Computed values

InCo$_{4}$Se$_{8}$ (I$\bar{4}$m2), S$_{Se}$ center (3-fold site), substituted fraction x = 1/16 by PET-OMAD-S (machine-learned potential) → substitution energy -0.15 eV